{"formula": "Ge2Pt2Y", "sg": "#129", "xc": "SOGGA11", "formation energy from the elements [eV/atom]": -1.04}
{"formula": "TiCo2Ga", "sg": "Fm-3m", "xc": "GAM", "average DOS within approximately ±0.2 eV of the Fermi level [states/eV per atom]": 0.424, "mean Fermi velocity ⟨vF⟩ [10⁵ m/s]": 3.352, "spin polarization near EF [%]": 76.25, "Hill-averaged shear modulus GH [GPa]": 107.5, "Young's modulus E in the Hill approximation [GPa]": 265.7, "single-crystal elastic constant C11 [GPa]": 264.7}
{"formula": "GaMnNb", "sg": "#194", "xc": "r²SCAN", "remark": "doubtful", "spin polarization near EF [%]": 7.69, "Hill-averaged shear modulus GH [GPa]": 77.44, "Young's modulus E in the Hill approximation [GPa]": 194.5, "single-crystal elastic constant C11 [GPa]": 263.6, "single-crystal elastic constant C12 [GPa]": 89.93, "single-crystal elastic constant C13 [GPa]": 66.08}
{"formula": "C10H6I6N2O2", "sg": "#2", "xc": "SevenNet-0+D3(BJ) (machine-learned potential)", "remark": "doubtful: it relaxed to a cell whose proportions differ from the given one's by over 8%", "lowest q = 0 optical phonon frequency ν_opt (minus sign if imaginary) [cm⁻¹]": 22.80}
{"formula": "MnOsSi2", "sg": "#4", "case": "under an applied pressure of 3 GPa", "xc": "r²SCAN", "total magnetic moment per atom [μB per atom]": 0.56}
{"formula": "B6P3AsSb2", "sg": "P3m1", "xc": "WC", "calculated smallest direct gap [eV]": 1.241}
{"formula": "niobium ditelluride", "sg": "#194", "case": "+1% equibiaxial strain in (0001)", "xc": "LDA", "average DOS within approximately ±0.4 eV of the Fermi level [states/eV per atom]": 0.674}
{"formula": "CoGdGe3", "sg": "#107", "case": "same cell size and shape as LaCoGe3", "xc": "PBEsol", "average nearest-neighbor distance ⟨dNN⟩ [Å]": 2.455, "average distance from the Gd site to its 17 nearest neighbors [Å]": 3.268}
{"formula": "AgTe2Y", "sg": "#122", "xc": "PET-OMat-S (machine-learned potential)", "lowest q = 0 optical phonon frequency ν_opt (minus sign if imaginary) [cm⁻¹]": 21.71}
{"formula": "Ag6Pd", "sg": "#148", "xc": "GFN1-xTB (tight binding)", "V/N [Å³ per atom]": 18.5}
{"formula": "Fe4Pd4Pt5", "sg": "I4/m", "xc": "SCAN+rVV10", "average DOS within approximately ±0.4 eV of the Fermi level [states/eV per atom]": 0.654, "spin polarization near EF [%]": -41.85, "maximum local spin moment [μ_B]": 3.397}
{"formula": "Na3NiO2", "sg": "#136", "case": "treated as non-magnetic", "xc": "WC", "remark": "doubtful: it includes the strain energy of another functional's geometry", "energy with respect to the ferromagnetically initialized state [meV per Ni atom]": 199.0}